Nb4W5 (Im-3m, #229) | r2SCAN meta-GGA | cell volume per atom: 17 Å³ per atom
CsSeH (Pnna, #52), (001) surface | r2SCAN meta-GGA | semilocal ionisation potential IP = E_vac − EV: 4.39 eV | E_vac − E_CBM (semilocal DFT): 0.95 eV
CdGe2O5 (P-1) | HSE06 hybrid DFT | calculated minimum vertical gap between the valence and conduction bands: 3.77 eV | calculated energy gap including spin-orbit interaction: 3.61 eV
Ac3MgIr (R3m, #160) | DFT (PBEsol) | bulk modulus B0: 45 GPa